PtPd3Ni2Si3 (Amm2), (010) slab, 15.9 Å slab
functional: PBEsol
mean NN distance: 2.341 Å
z_max − z_min of the slab's atomic positions: 14.65 Å
minimum interatomic distance: 2.271 Å

CoAuSb4 (P2/m), (110) slab, 12.7 Å slab
functional: PBEsol
mean NN distance: 2.494 Å
z_max − z_min of the slab's atomic positions: 10.65 Å
minimum interatomic distance: 2.401 Å

RuNiSi4, (101) slab, parent-cubic {111} orientation, thickness of about 13 Å, with replacement of the outermost silicon by aluminum
functional: PBEsol
mean NN distance: 2.317 Å
out-of-plane distance between the outermost atoms: 11.01 Å
minimum distance d_min from a substitution site to any atom in the rest of the slab: 2.325 Å

InAlNSb (R3m), (11-20) slab, 3.8 Å slab
functional: LDA
mean NN distance: 2.061 Å
z_max − z_min of the slab's atomic positions: 3.177 Å
minimum interatomic distance: 1.789 Å